Simulation summary

rev-vdW-DF2 run on CH2CC_ads → CHCC_ads + H_ads on silicon-terminated tetragonal MoSi2(112) (remark: this method missed its lab check) finished: E_a from the adsorbed reactant = 0.92 eV
RPBE//rev-vdW-DF2 run on the reaction CH2CHCHC* → CHCHCHC* + H* on Ru(0001) finished: E_a from the adsorbed reactant = 0.42 eV
r2SCAN+rVV10//rev-vdW-DF2 run on CHC(a) → CH(a) + C(a), RuAl(100), Al termination (remark: the same calculation in rev-vdW-DF2 missed its lab check) finished: E_a from the adsorbed reactant = 1.82 eV
r2SCAN+rVV10//rev-vdW-DF2 run on H-transfer step from adsorbed CH3N(CH2)CHC(CH2)O to the Cu(111) surface, CH3N(CH2)CHC(CH2)O* → CH2N(CH2)CHC(CH2)O* + H* (remark: the same calculation in rev-vdW-DF2 missed its lab check) finished: E_a from the adsorbed reactant = 0.99 eV